First-principles data

## ordered Hf0.5Zr0.5N in P4/mmm
SevenNet-0 (machine-learned potential) results
energy relative to the composition-weighted average of HfN and ZrN in their Fm-3m forms: -1.357 meV/atom